DFT results

YAu₂ (No. 139), Au-site In, 1 out of 18 / HSE06 / substitution energy 0.76 eV
RbRuF₆ (No. 166), (112̄0) slab, 11.7 Å thick layer / SOGGA (remark: doubtful: it includes the strain energy of another functional's geometry) / surface energy 0.08 J/m²